First-principles data

harmonic transition-state theory on optB88-vdW//rev-vdW-DF2 run on the reaction Ta(NH)Cl* → Ta(HCl)N* on N-terminated ε-TaN(10-11) (remark: the same calculation in rev-vdW-DF2 missed its lab check on barriers; only an estimate, as no saddle converged) finished: log10 of the forward rate constant in s⁻¹ at 200 °C = -14.6, log10 of the forward rate constant in s⁻¹ at 300 °C = -9.7, log10 of the forward rate constant in s⁻¹ at 400 °C = -6.2, log₁₀ of the backward rate constant k_b (s⁻¹) at 300 °C = 9.9
rev-vdW-DF2 run on Si(111) surface whose outermost atoms are each bonded to one terminal H, ordered monolayer of the alkene C8H8 (Si-H* + R-CH=CH2 → Si-CH2CH2R*, R = phenyl), coverage 3.13 molecules nm⁻², 2 per surface cell (remark: not checked against measurements) finished: per-molecule reaction energy ΔE_r (from the uncoated surface and gaseous reactant, ΔE_r < 0 favorable) = -1.57 eV, area-normalized reaction energy with respect to the uncoated substrate and the vapor (negative values favorable) = -4.9 eV/nm²
rev-vdW-DF2 run on the reaction Al(Me-amd)Cl* → AlCl* + Me-amd* on Al/Rh-terminated RhAl(110), Me-amd: N,N'-dimethylacetamidinate (remark: this method missed its lab check) finished: barrier height from the adsorbed reactant to the transition state = 0.33 eV
transition-state theory on r²SCAN+rVV10 run on amorphous Si3N4 with 4.3 NH2 and 4.3 NH per 100 Å² of surface, reaction MoOF4 → MoOF3* + F* at a full inhibitor layer of acetic acid (bound by AcOH + NH2* → C2H3O2* + NH3; 4.3 per nm²), less one molecule per cell,, 10 Pa gas pressure, 1.16 nm² cell (remark: not checked against measurements; from a constrained structure, not a true saddle; its edge-sharing tetrahedra may be unusually reactive; one patch of a glass that a learned potential made; the slab has a lower form; the true top may be higher; with estimated vibrations) finished: log10 of the prefactor of the reaction from the adsorbed state in s⁻¹ at 400 °C = 12.7, log k (base 10, k in s⁻¹) for the surface reaction from the adsorbed state at 400 °C = 4.9
DFT (PBEsol) run on Ge(110) with adsorbed H covering the rest of the surface, band of the Si-H stretch of SiH3 bonded to Ge (one mode per cell) at the reacting site before the step SiH3* → SiH* + H2(g) (at two bonded surface atoms (Ge-SiH3 and Ge-H)), simulation cell of 1.4 nm² (remark: not checked against measurements) finished: I_IR per cell (E ⊥ surface) = 0.5 km/mol
r²SCAN+rVV10 run on hydroxylated α-cristobalite SiO2(101) (single silanols, 4.9 OH/nm²), band of the rock of CH3 bonded to N (mixed with the rock of CH3 bonded to C; rock of CH2 bonded to C and N; the higher in wavenumber of 2 such; 3 modes per cell) at the reacting site after the step O-H* + Hf(NEtMe)4 → O-Hf(NEtMe)3* + HNEtMe, simulation cell of 1.6 nm² (remark: such values missed their lab check in r2SCAN+rVV10; the product may have lower forms) finished: ω_harm (lowest mode of the band) = 1219 1/cm, harmonic wavenumber of the highest mode in the band = 1250 1/cm
r2SCAN meta-GGA run on Nb in Im-3m, Cu on Nb's site (remark: not checked against measurements) finished: Cu defect formation energy (reference: elemental bulk Cu) = 0.41 eV
rev-vdW-DF2 run on substitutional Pt at the Mo site 4.1 Å below the Si-terminated Mo3Si(110) surface (remark: this method missed its lab check on pure metals) finished: E_f(Pt_Mo) with respect to solid Pt and Mo = 1.08 eV
HSE06 hybrid DFT run on dangling bond of N3≡Ga• type near the SiO2 interface with both polar faces of GaN, 0.7 Å into the GaN from interface 1, the Ga face, (0001), of GaN against SiO2, total charge 0, reaction: Ga• + H2 → Ga-H + H (remark: one path at one site in one model; the released atom ends up bonded, not free; the reactants have a lower arrangement; not checked against measurements) finished: E_IS − E(DB⁰) − E(H2, gas) = 0.56 eV
r2SCAN meta-GGA run on amorphous Ga2O3, O atom (bonded to 3 Ga; 2.65 Å from the defect) at an O vacancy holding one H (charge -1; as H on metal; the missing O was bonded to 3 Ga; nearest metals Ga at 1.3 Å, Ga at 1.8 Å, Ga at 2.5 Å, Ga at 3.0 Å and Ga at 3.1 Å) (remark: not checked against measurements; a learned potential made the glass; metals trap two of the electrons, and in HSE06 such forms are almost never as stable as charge +1; without the cell's charged background, about 0.2 eV higher per unit of positive charge; with the core hole its sign may differ) finished: O 1s XPS binding energy shift (initial-state approximation) referenced to the mean of all O sites in the defect-free film = 0.02 eV, ΔE_B(O 1s, initial state) with respect to the same site in the defect-free cell = 0.15 eV
rev-vdW-DF2 run on Al(dmap) adsorbed on Al-terminated θ-CuAl2(001) precovered with 2.7 dmap per nm², 1.83 nm² cell, dmap: 1-dimethylamino-2-propoxide (remark: the surface itself rearranges; the search may have missed a lower arrangement of the layer) finished: maximum C–C bond distance in the adsorbate = 1.53 Å, length of the Al–O bond in the adsorbed state = 1.77 Å, length of the C–O bond in the adsorbed state = 1.41 Å, length of the Al–N bond in the adsorbed state = 2.30 Å, longest C–N bond in the adsorbed species = 1.48 Å
r²SCAN + a Boltzmann size-effect model run on delta-AuSn in P63/mmc, averaged over orientations, single crystal with fully diffuse surfaces (remark: not checked against measurements; its bulk resistivity comes from a calculation that missed its lab check) finished: resistivity of a 5 nm wide square wire at 295 K = 33.7 μΩ cm, resistivity of a 10 nm wide square wire at 295 K = 22.5 μΩ cm, resistivity of a 20 nm wide square wire at 295 K = 16.9 μΩ cm, resistivity of a 50 nm wide square wire at 295 K = 13.7 μΩ cm
r²SCAN+rVV10 run on a-Na2Si2O5, reaction Si-O + H2O → Si-OH + H-O of one molecule with one Si-O bond, at one 1.57 Å bond picked for a low transition state, with the attacked Si bonded to 4 O, and the leaving O to 1 Si and 3 Na at angles of 92°, 100° and 147° to the bond, in the product (remark: a learned potential made the glass; other bonds change too; the attacked bond doesn't fully break) finished: distance between the attacked Si and the leaving O = 1.72 Å, separation between the Si under attack and the incoming molecule's O = 1.70 Å, separation between the incoming molecule's O and the transferred H = 3.31 Å, distance between the leaving-group oxygen and the transferring hydrogen = 0.97 Å
DFT (PBEsol) run on cobalt disilicide(335) surface, structure: fluorite (C1), reconstruction: none, vicinal to: (111), terrace termination: full Si-Co-Si layer, edge termination: second lowest in PBEsol energy at mid-range μ, least coordinated atom: Si (CN 5), composition: stoichiometric (remark: not checked against measurements) finished: electron work function = 4.9 eV
scalar-relativistic Hartree-Fock run on isolated neutral Co–Ir atom pair, lowest-energy state found, zero impact parameter, as a function of c.m. collision energy (remark: not checked against measurements; lacks spin-orbit coupling, which matters here) finished: apsis of the collision at 3 eV = 1.883 Å, apsis of the collision at 10 eV = 1.631 Å, apsis of the collision at 30 eV = 1.355 Å, apsis of the collision at 100 eV = 1.077 Å
HSE06 hybrid DFT run on m-zirconium oxide, nearest-neighbor H(i)–F(i) pair, charge +1, spin 1/2, about C1 symmetry, nucleus: Zr with 7 O at 2.05 to 2.28 Å, 4.29 Å from the atom with the most spin (remark: the isotropic part lacks core polarization) finished: b(⁹¹Zr) (axial hf coupling, A∥ = a + 2b) = -2.80 MHz